Simulation summary

Q: What does r2SCAN give for OsO2 (P4_2/mnm, No. 136)?
A: The shear modulus is 108.7 GPa and the elastic modulus (E) is 292 GPa.

Q: What does r²SCAN+rVV10 give for TiTl2F6 (Fm-3m, No. 225)?
A: The shear modulus is 7 GPa and the elastic modulus (E) is 19 GPa.